First-principles data

Crystal & Case & Method & Remark & Result \\
\hline
α-cristobalite SiO2(101) with 4.9 single silanols per nm² & reaction O-SiH(NMe2)2* + N2O → O-Si(NMe2)2(OH)* + N2 (oxidant's insertion; following O-H* + SiH(NMe2)3 → O-SiH(NMe2)2* + HNMe2; the grafted Si is bonded to one O of the surface), 1.63 nm² cell & ωB97M-V//r2SCAN+rVV10 with a CCSD(T) cluster correction & not checked against measurements & adsorption energy before reaction (negative if bound) -0.36 eV; overall reaction energy, from separated reactants to separated products -4.63 eV; energy change from separated reactants to products still adsorbed on the surface -4.80 eV; desorption energy of the gas-phase product 0.17 eV \\
Si(100)-(2×1):H, one H per surface dimer atom & reaction Si-H* + SiH3(NiPr2) → Si-SiH3* + HNiPr2 (ligand exchange on a hydrogen-ended surface), 1.18 nm² surface cell & RPBE//r2SCAN+rVV10 & not checked against measurements & adsorption energy before reaction (negative if bound) 0.31 eV; overall reaction energy, from separated reactants to separated products -0.12 eV; energy change from separated reactants to products still adsorbed on the surface 0.27 eV; desorption energy of the gas-phase product -0.39 eV \\
monoclinic ZrO$_{2}$($\bar{1}$11) ALD starting surface with 4.5 bridging hydroxyls (OH) per nm² & reaction O-H* + GaMe3 → O-GaMe2* + CH4 (first ligand exchange), 1.33 nm² surface cell & HSE06-D3(BJ)//r2SCAN+rVV10 & not checked against measurements & adsorption energy before reaction (negative if bound) -1.50 eV; overall reaction energy, from separated reactants to separated products -1.12 eV; energy of reaction from isolated reactants to isolated products, at the best site identified -2.12 eV; energy change from separated reactants to products still adsorbed on the surface -1.40 eV; desorption energy of the gas-phase product 0.29 eV \\
β-Si$_{3}$N$_{4}$ (0001) surface with NH$_{2}$ and NH densities of 6.0 and 6.0 nm⁻², respectively & reaction N-H* + ZrCl4 → N-ZrCl3* + HCl (first ligand exchange), 1.50 nm² surface cell & RPBE//r2SCAN+rVV10 & not checked against measurements; other bonds change too & adsorption energy before reaction (negative if bound) -0.24 eV \\